DFT results

At the PBEsol level, a (0 1 0)-oriented CoPtAl2 surface in #26 (slab thickness = 15.5 Å) shows a specific surface energy of 2.2 J/m^2.

At the PBE+D3(BJ) level, the neutral Se vacancy (site 4 of 4) in Ta3NbSe8 in #187 (36-atom cell, μ_i = μ_i(pure element)) shows a defect formation energy of 2.9 eV.

At the PBE0@PBE level, a (1 0 0)-oriented HfNbNO3 surface in #4 (slab thickness = 5.0 Å) shows a VBM depth below vacuum of 8.2 eV.

At the PBE level, a (0 0 1)-oriented rock-salt yttrium antimonide surface (slab thickness = 15.5 Å) shows an average nearest-neighbor distance ⟨d_NN⟩ of 3.061 angstrom, a height difference between the highest and lowest nuclei in the film of 12.65 angstrom and a closest atom–atom distance of 3.000 angstrom.